Computed values

hexagonal SrNiO3 [P63mc] (-1.5% equibiaxial strain in (11-20)) was studied in r2SCAN, where its volume equals 11.7 Å³/atom.
Na2Sc2As2O [I4/mmm] was studied in rev-vdW-DF2, where its volume equals 19.9 Å³/atom.
inverse spinel Mg2TiO4 [Imma] was studied in MACE-MPA-0 (machine-learned potential), where its volume equals 11.0 Å³/atom.
rhombohedral BeCd3S2Te2 [R3m] was studied in PBEsol, where its volume equals 26.2 Å³/atom.